DFT results

## Ga3AgLa2 [P3m1], at 1.5 GPa
HSE06 results
remark: without LO-TO splitting
highest-frequency Γ mode without LO–TO splitting: 192 1/cm

## ZrLaBa2O6 [C2/m], -2.4% uniaxial strain along [010]
r2SCAN results
remark: without LO-TO splitting
highest-frequency Γ mode without LO–TO splitting: 686 1/cm

## Pt2TiS3Se3 [P3m1], -1.5% biaxial strain in the (0001) plane
rVV10 results
remark: without LO-TO splitting
highest-frequency Γ mode without LO–TO splitting: 316 1/cm

## InGaB2N4 [Amm2], +3.6% uniaxial strain along [010]
PBEsol results
remark: without LO-TO splitting
highest-frequency Γ mode without LO–TO splitting: 911 1/cm

## Na2TiCrTe4 [P2/m]
r2SCAN results
remark: without LO-TO splitting
highest-frequency Γ mode without LO–TO splitting: 237 1/cm

## C [Fd-3m], +3.38% shear strain between [001] and [110]
PBEsol results
remark: without LO-TO splitting
highest-frequency Γ mode without LO–TO splitting: 1350 1/cm
experiment: unstrained C (diamond, Fd-3m): highest zone-centre phonon = 1332 cm⁻¹ (single crystal, Raman)

## CoAu7 [Fm-3m]
HISS results
remark: not the ground state; without LO-TO splitting
highest-frequency Γ mode without LO–TO splitting: 157 1/cm

## InSbSSe2 [P3m1], +4.5% shear strain between [11-20] and [1-100]
rVV10 results
remark: without LO-TO splitting
highest-frequency Γ mode without LO–TO splitting: 216 1/cm

## Al5InAsSb5 [P3m1], +3% biaxial strain in the (11-20) plane, other dimensions held
HSE06 results
remark: without LO-TO splitting
highest-frequency Γ mode without LO–TO splitting: 337 1/cm

## InNiRhSc [F-43m]
HSE06 results
remark: without LO-TO splitting
highest-frequency Γ mode without LO–TO splitting: 235 1/cm

## AlMn3Cr2 [P4/mmm], at 10 GPa
PBEsol results
remark: without LO-TO splitting
highest-frequency Γ mode without LO–TO splitting: 406 1/cm

## In2Sc2LaN5 [Imm2]
PBEsol results
remark: without LO-TO splitting
highest-frequency Γ mode without LO–TO splitting: 580 1/cm

## LiNCO [Cmcm]
PBEsol results
remark: without LO-TO splitting
highest-frequency Γ mode without LO–TO splitting: 2188 1/cm

## Al3GaN3P [Cm], -1.5% biaxial strain in the (010) plane
PET-MAD-S 1.6 (machine-learned potential) results
remark: without LO-TO splitting
highest-frequency Γ mode without LO–TO splitting: 686 1/cm

## L12 MgAg3 [Pm-3m]
r2SCAN results
remark: without LO-TO splitting
highest-frequency Γ mode without LO–TO splitting: 217 1/cm

## V3HfP2 [I4mm], -0.75% biaxial strain in the (110) plane
r2SCAN results
remark: without LO-TO splitting
highest-frequency Γ mode without LO–TO splitting: 435 1/cm